Simulation summary

At the r²SCAN level, La$_{\mathrm{Zr}}$ (6-fold site) in hexagonal zirconium monoxide (1/18 substitution) shows a DOS within ~0.4 eV of E$_{F}$ of 0.156 states/eV per atom.
According to r²SCAN+D3(BJ), 1T-titanium diselenide (P$\bar{3}$m1, trigonal) has a DOS within ~0.4 eV of E$_{F}$ of 0.301 states/eV per atom.
According to HSE06+D3(BJ), In$_{\mathrm{Ta}}$ (site 1 of 2) in 4Hb-tantalum diselenide (P6$_{3}$/mmc, hexagonal) (1/16 substitution) (remark: doubtful: the cells may differ in a second way, such as a distortion that only some of them made, so their differences needn't come from the stated change) has a DOS within ~0.4 eV of E$_{F}$ of 0.361 states/eV per atom.
According to DFT-LDA, Si$_{\mathrm{i}}^{×}$ in Cu$_{4}$Ca$_{3}$Si$_{2}$ (C2/m, monoclinic) (27-atom host supercell) has a DOS within ~0.4 eV of E$_{F}$ of 0.398 states/eV per atom.
At the HSE level, Cu$_{\mathrm{Mg}}$ (14-fold site) in AlPdMg$_{5}$ (P4/mmm, tetragonal) (1/20 substitution) shows a DOS within ~0.4 eV of E$_{F}$ of 0.303 states/eV per atom.
At the r²SCAN level, Au$_{\mathrm{Nb}}$ in MAX-phase niobium gallium carbide (1/16 substitution) shows a DOS within ~0.4 eV of E$_{F}$ of 0.394 states/eV per atom.
According to r²SCAN+D3(BJ), Al$_{\mathrm{Sn}}$ in SnTaHfSe$_{6}$ (P3m1, trigonal) (1/4 substitution) has a DOS within ~0.4 eV of E$_{F}$ of 0.304 states/eV per atom.
According to HSE, H$_{\mathrm{i}}^{×}$ in NbAuS$_{3}$ (Cmcm, orthorhombic) (30-atom host supercell) has a DOS within ~0.4 eV of E$_{F}$ of 0.125 states/eV per atom.
At the HSE level, V$_{\mathrm{Sc}}^{×}$ in Al$_{3}$Co$_{4}$Sc (P4/mmm, tetragonal) (32-atom host supercell) shows a DOS within ~0.4 eV of E$_{F}$ of 0.162 states/eV per atom.
According to GGA-PBEsol, Bi substituting for Sn in NpIrSn (P-62m) (1 in 9) has a DOS within ~0.4 eV of E$_{F}$ of 2.125 states/eV per atom, a spin polarisation near the Fermi level of 84.09 %, a total spin moment per cell of 30.73 Bohr magnetons and a highest spin moment of any atom of 3.320 Bohr magnetons.
At the BEEF-vdW level, Ti$_{\mathrm{Al}}^{×}$ (next to 3 Al, 1 Cu and 8 Ti) in Al$_{3}$Cu$_{2}$Ti$_{5}$ (P$\bar{1}$, triclinic) (30-atom host supercell) shows a DOS within ~0.4 eV of E$_{F}$ of 1.012 states/eV per atom.
According to r²SCAN, Ag$_{\mathrm{Ga}}^{×}$ (5-fold site) in Ga$_{3}$AgSr$_{2}$Ge$_{4}$ (P$\bar{4}$m2, tetragonal) (30-atom host supercell) has a DOS within ~0.4 eV of E$_{F}$ of 0.305 states/eV per atom.
At the r²SCAN+SOC level, V$_{\mathrm{N}}^{×}$ (site 3 of 3) in ZrHf$_{4}$C$_{2}$N$_{3}$ (I4mm, tetragonal) (50-atom host supercell) shows a DOS within ~0.4 eV of E$_{F}$ of 0.241 states/eV per atom.
At the GGA-PBEsol level, C substituting for Si in Sr2AgGeSi2 (Fmmm) (1 in 8) shows a DOS within ~0.4 eV of E$_{F}$ of 0.254 states/eV per atom.
At the r²SCAN level, Mg$_{\mathrm{Fe}}$ (site 2 of 4) in Fe$_{13}$Ge$_{3}$ (Pm$\bar{3}$m, cubic) (1/26 substitution) shows a DOS within ~0.4 eV of E$_{F}$ of 0.709 states/eV per atom, a spin polarisation near the Fermi level of -49.44 %, a total spin moment per cell of 63.44 Bohr magnetons and a highest spin moment of any atom of 2.876 Bohr magnetons.
At the SG4 level, Pd$_{6}$HfCa (P4/mmm, tetragonal) shows a DOS within ~0.4 eV of E$_{F}$ of 0.635 states/eV per atom.
According to OFR2, Pd$_{\mathrm{i}}^{×}$ in Pd$_{5}$LaCaAs$_{2}$ (P4/mmm, tetragonal) (36-atom host supercell) has a DOS within ~0.4 eV of E$_{F}$ of 0.382 states/eV per atom.
According to MS-B86bl, V$_{\mathrm{Ir}}^{×}$ in Al$_{3}$NiIr$_{2}$Y$_{3}$ (P31m, trigonal) (27-atom host supercell) has a DOS within ~0.4 eV of E$_{F}$ of 0.638 states/eV per atom.
According to HSE, Ir$_{\mathrm{Zn}}^{×}$ (next to 4 Ir and 6 Zn) in Zn$_{7}$Ir$_{5}$Sr (C2, monoclinic) (26-atom host supercell) has a DOS within ~0.4 eV of E$_{F}$ of 0.512 states/eV per atom.
At the GGA-PBEsol level, a neutral O interstitial in Zr2Ti3C5 (R-3m) (40-atom cell) shows a DOS within ~0.4 eV of E$_{F}$ of 0.178 states/eV per atom.
According to HSE, N$_{\mathrm{S}}$ (site 2 of 2) in Y$_{3}$Ca$_{2}$S$_{6}$ (C2/m, monoclinic) (1/18 substitution) has a DOS within ~0.4 eV of E$_{F}$ of 0.174 states/eV per atom.
At the r²SCAN+D3(BJ) level, Ta$_{2}$CS$_{2}$ (tantalum carbosulfide) (C2/m, monoclinic) shows a DOS within ~0.4 eV of E$_{F}$ of 0.241 states/eV per atom.
At the r²SCAN level, Zr$_{\mathrm{Ti}}$ in Ti$_{2}$Si$_{3}$ (P6$_{3}$/mmc, hexagonal) (1/16 substitution) shows a DOS within ~0.4 eV of E$_{F}$ of 0.484 states/eV per atom.
According to GGA-PBEsol, Al$_{\mathrm{i}}^{×}$ in AlMoSr$_{4}$O$_{8}$ (Cmmm, orthorhombic) (28-atom host supercell) has a DOS within ~0.4 eV of E$_{F}$ of 0.154 states/eV per atom, a spin polarisation near the Fermi level of 97.38 % and a total spin moment per cell of 5 Bohr magnetons.
According to revTPSS, Ta$_{\mathrm{Hf}}^{×}$ (site 1 of 2) in TaHf$_{4}$C$_{5}$ (R$\bar{3}$m, rhombohedral) (30-atom host supercell) has a DOS within ~0.4 eV of E$_{F}$ of 0.215 states/eV per atom.
According to HSE, Rh$_{3}$W (P6$_{3}$/mmc, hexagonal) has a DOS within ~0.4 eV of E$_{F}$ of 0.554 states/eV per atom.
At the TM level, P$_{\mathrm{Si}}$ (site 2 of 2) in Mg$_{2}$SrBaSi$_{2}$ (P4mm, tetragonal) (1/16 substitution) (remark: doubtful) shows a DOS within ~0.4 eV of E$_{F}$ of 0.287 states/eV per atom.
At the MN12-L level, Ni$_{6}$Ti$_{5}$Mg (C2/m, monoclinic) shows a DOS within ~0.4 eV of E$_{F}$ of 0.919 states/eV per atom.
According to r²SCAN, Zn$_{\mathrm{Mg}}$ in InAu$_{2}$La$_{3}$Mg$_{3}$ (P31m, trigonal) (1/9 substitution) has a DOS within ~0.4 eV of E$_{F}$ of 0.700 states/eV per atom.
According to GGA-PBEsol, Sc$_{5}$SbTe$_{5}$ (P$\bar{1}$, triclinic) has a DOS within ~0.4 eV of E$_{F}$ of 0.413 states/eV per atom.
According to r²SCAN+SOC, Ge$_{\mathrm{Pb}}$ (14-fold site) in Pb$_{3}$Li$_{8}$ (C2/m, monoclinic) (1/9 substitution) has a DOS within ~0.4 eV of E$_{F}$ of 0.205 states/eV per atom.
According to GGA-PBEsol, V$_{\mathrm{Ba}}^{×}$ (next to 9 Ba, 1 In and 3 Mg) in InMg$_{2}$Ba$_{6}$ (Fmmm, orthorhombic) (27-atom host supercell) has a DOS within ~0.4 eV of E$_{F}$ of 1.116 states/eV per atom.